DFT results

crystal	space group	method	enthalpy of formation [eV atom⁻¹]
Sm2Ti2O5S2	I4/mmm, tetragonal	PBE	-2.89